Computed values

At the r2SCAN+rVV10 level, tetrakis(dimethylamido)hafnium adsorbed on a full inhibitor layer of CF3COOH (bound by CF3COOH + OH* → C2O2F3* + H2O; 4.2 per nm²), less one molecule per cell, on non-crystalline HfO$_{2}$ with 6.7 surface OH groups per square nanometer (supercell area of 1.19 nm²) (remark: not checked against measurements; one patch of a glass that a learned potential made) shows an E$_{ads}$ of the molecule (negative = bound) of -0.95 eV. At the rev-vdW-DF2//r2SCAN+rVV10 level, the reaction O-Si(OEt)3* + H2O → O-Si(OH)(OEt)2* + EtOH (co-reactant's ligand exchange; following O-H* + Si(OEt)4 → O-Si(OEt)3* + EtOH; the grafted Si is bonded to one O of the surface) on non-crystalline SiO$_{2}$ with 4.1 surface OH per nm² (surface supercell of 1.45 nm²) (remark: r2SCAN+rVV10 missed its lab check on barriers; a higher saddle may lie on the way; a lower path may exist; one patch of a glass that a learned potential made) shows an activation energy with respect to the adsorbed reactant of 1.06 eV, a transition-state energy relative to the separated reactants of 0.60 eV and a backward barrier from the adsorbed products of 0.59 eV. At the DFT-r2SCAN level, a Zn atom (bonded to 4 O; 3.64 Å from the defect) at an O vacancy holding two H (charge 0; as two H on metals; the missing O was bonded to 3 In and 1 Zn; nearest metals Zn at 1.9 Å, In at 2.2 Å, In at 2.2 Å, In at 2.3 Å and Zn at 3.0 Å) in amorphous form of InGaZnO$_{4}$ (remark: such values missed their lab check; a learned potential made the glass) shows a ⁶⁷Zn quadrupole coupling constant (C_Q) of 48.6 MHz and an asymmetry parameter of the nuclear quadrupole interaction of 0.21. At the r2SCAN+rVV10 level, the band of the twist of SiH2 bonded to C and Si (mixed with the rock of CH3 bonded to Si; bend of SiH bonded to three Si; one mode per cell) at the reacting site after the step SiH3CH3(g) → SiH2CH3* + H* (at two bonded surface atoms (bare Si and bare Si)) on otherwise H-covered Si(110) (1.3 nm² cell) (remark: the product may have lower forms) shows an ω$_{harm}$ of 609 cm-1 and a harmonic vibrational frequency upon H-to-D isotopic substitution of 443 cm-1. According to r2SCAN+rVV10//rev-vdW-DF2, Ru(PF$_{3}$) on the (0001) surface of ruthenium (remark: the same calculation in rev-vdW-DF2 missed its lab check; a bond is so stretched that an adsorbate may be little more than its pieces; a ligand is bound by another atom than usual) has a formation energy (reference phases: Ru(s), HF(g), PH$_{3}$(g), H$_{2}$(g)) of -2.26 eV.